Computed values

ZB gallium arsenide, substitutional O impurity at the As site, net spin 0 μB at charge +1 and 1 μB at charge 0 by HISS (remark: one charge is never the lowest (negative U); such values missed their lab check) => emission width at 0 K (hole capture at charge 0) 0.20 eV
monoclinic zirconia, substitutional As impurity at the O site, on the O site with 3 Zr neighbours at a mean 2.09 Å, net spin 1 μB at charge +2 and 0 μB at charge +1 by hybrid DFT (HSE06) (remark: it has rearranged away from the named sites; one charge is never the lowest (negative U); the host also self-traps holes; such values missed their lab check) => emission width at 0 K (hole capture at charge +1) 0.42 eV
rutile TiO2 [P42/mnm], interstitial H, net spin 0 μB at charge +1 and 1 μB at charge 0 by HISS (remark: depends on the cell's size; the host also self-traps holes; such values missed their lab check) => emission width at 0 K (hole capture at charge 0) 0.60 eV
alpha-alumina [R-3c], complex of the O vacancy and a substitutional Ga impurity at the Al site, net spin 0 μB at charge +2 and 1 μB at charge +1, in a metastable form at charge +1 by DD-r2SCAN (remark: one charge is never the lowest (negative U); such values missed their lab check) => emission width at 0 K (electron capture at charge +2) 0.75 eV, emission width at 0 K (hole capture at charge +1) 0.76 eV
diamond cubic silicon [Fd-3m], complex of a substitutional Zn impurity and a substitutional Zn impurity, net spin 2 μB at charge 0 and 1 μB at charge -1 by hybrid DFT (HSE06) (remark: the spin is unsure; such values missed their lab check) => emission width at 0 K (electron capture at charge 0) 0.07 eV, emission width at 0 K (hole capture at charge -1) 0.08 eV
ordered Hf<sub>0.5</sub>Zr<sub>0.5</sub>O<sub>2</sub> [Pc], substitutional N impurity at the O site, on the O site with 2 Hf + 2 Zr neighbours at a mean 2.19 Å, and after taking an electron on the O site with 2 Hf + 2 Zr neighbours at a mean 2.19 Å, net spin 0 μB at charge +5 and 1 μB at charge +4, in a metastable form at charge +4 by hybrid DFT (HSE06) (remark: it has rearranged away from the named sites; one charge is never the lowest (negative U); an unsure charge correction; a lower structure may be missing; the host also self-traps holes; such values missed their lab check) => emission width at 0 K (hole capture at charge +4) 0.47 eV
monoclinic hafnium oxide, complex of the O vacancy and a substitutional Sr impurity at the Hf site, on the O site with 3 Hf neighbours at a mean 2.08 Å, net spin 1 μB at charge -1 and 0 μB at charge -2 by hybrid DFT (HSE06) (remark: the host also self-traps holes; such values missed their lab check) => emission width at 0 K (hole capture at charge -2) 0.48 eV
4H-SiC [P63mc], Mg on Si's site next to Mg on Si's site, on the quasi-cubic site of Si and the quasi-cubic site of Si, net spin 2 μB at charge -2 and 1 μB at charge -3 by hybrid DFT (HSE06) (remark: the spin is unsure; the pair isn't bound at some charges; such values missed their lab check) => emission width at 0 K (electron capture at charge -2) 0.42 eV, emission width at 0 K (hole capture at charge -3) 0.27 eV
β-gallium oxide, complex of the O vacancy and a substitutional Zr impurity at the Ga site, on the Ga site with 6 O neighbours at a mean 2.00 Å and the O site with 3 Ga neighbours at a mean 1.87 Å, net spin 1 μB at charge +2 and 0 μB at charge +1, in a metastable form at charge +2 by DD-r2SCAN (remark: one charge is never the lowest (negative U); the pair isn't bound at some charges; such values missed their lab check) => emission width at 0 K (electron capture at charge +2) 0.55 eV
hexagonal La2O3 [P-3m1], N on O's site, net spin 1 μB at charge 0 and 0 μB at charge -1 by DD-r2SCAN (remark: the host also self-traps holes; such values missed their lab check) => emission width at 0 K (hole capture at charge -1) 0.43 eV
cubic scandium oxide, substitutional N impurity at the O site, net spin 1 μB at charge +2 and 0 μB at charge +1 by hybrid DFT (HSE06) (remark: such values missed their lab check) => emission width at 0 K (electron capture at charge +2) 0.66 eV
alpha-quartz silica [P3<sub>2</sub>21], complex of the O vacancy and the O vacancy, net spin 1 μB at charge +1 and 0 μB at charge 0, in a metastable form at charge +1 by hybrid DFT (HSE06) (remark: one charge is never the lowest (negative U); such values missed their lab check) => emission width at 0 K (electron capture at charge +1) 0.85 eV
wurtzite GaN [P63mc], Mg on Ga's site next to a vacancy of Ga, net spin 1 μB at charge +1 and 0 μB at charge 0 by HISS (remark: such values missed their lab check) => emission width at 0 K (electron capture at charge +1) 0.45 eV, emission width at 0 K (hole capture at charge 0) 0.43 eV
diamond-cubic germanium [Fd-3m], complex of a Ge vacancy and a substitutional As impurity, net spin 0 μB at charge -1 and 1 μB at charge -2 by DD-r2SCAN (remark: the spin is unsure; depends on the cell's size; such values missed their lab check) => emission width at 0 K (electron capture at charge -1) 0.05 eV, emission width at 0 K (hole capture at charge -2) 0.04 eV
beta-silicon nitride, complex of the N vacancy and a substitutional Ti impurity at the Si site, on the N site with 3 Si neighbours at a mean 1.73 Å, net spin 0 μB at charge +1 and 1 μB at charge 0 by DD-r2SCAN (remark: such values missed their lab check) => emission width at 0 K (electron capture at charge +1) 0.56 eV, emission width at 0 K (hole capture at charge 0) 0.56 eV
3C-gallium phosphide, substitutional Pd impurity at the Ga site, net spin 1 μB at charge -2 and 0 μB at charge -3 by hybrid DFT (HSE06) (remark: such values missed their lab check) => emission width at 0 K (hole capture at charge -3) 0.14 eV